Computed values

The reaction Hf-O + NH3 → Hf-NH2 + H-O of one molecule with one Hf-O bond in amorphous La2Hf2O7 (at one 2.02 Å bond picked as typical, with the attacked Hf bonded to 6 O, and the leaving O to 2 Hf and 1 La at angles of 104° and 138° to the bond, at the transition state) was studied in r2SCAN+rVV10 (remark: a learned potential made the glass; other bonds change too; the attacked bond doesn't fully break), where its Bader charge on the attacked Hf atom equals 2.61 e, its q_Bader(leaving O) equals -1.34 e, its Bader charge of the nitrogen from the molecule equals -1.37 e and its net atomic charge of the transferred H from Bader analysis equals 0.54 e.